Computed values

Calculations on Sr2InGe(10-2) surface in P2_1/m with r²SCAN+rVV10 yield a surface energy σ of 0.7 J m⁻².

With r²SCAN, we obtain for MgAg2(311) surface in Cmcm an E_vac − EF of 4.1 eV.